Formula & Symmetry & Case & Theory & Electron affinity (EA) [eV] \\
\hline
(10$\bar{1}$0) Bi1 O6 Sb1 Ti1 surface & P$\bar{3}$1c & half a plane of Bi$_2$O$_4$ termination above TiSb, from the bulk band edges & DFT (r2SCAN) & 3.8 \\
AgCd2AlSe4 & I-42m & (110) surface, ending in AgAlSe2 over Se, from the bulk band edges & r2SCAN+rVV10 & 4.6 \\
Sc2V3O8 & P-1 & (01-1) surface, ending in O over O and ScV, from the bulk band edges & hybrid DFT (HSE06) & 3.8 \\
marcasite-type RuTe2 & Pnnm & (010) surface, ending in Te over Ru, from the bulk band edges & DFT (r2SCAN) & 4.2 \\